Simulation summary

According to r²SCAN, NbIrCu4 (F-43m, cubic) has a density of 11.82 g/cm³, a mean nearest-neighbour distance of 2.506 Å, a lattice constant a of 6.717 Å and an average distance from the Ir site to its 16 nearest neighbors of 2.815 Å.

At the PET-OMAD-S (machine-learned potential) level, Li3SbSe4 (I-42m, tetragonal) shows a formation energy of -0.73 eV per atom.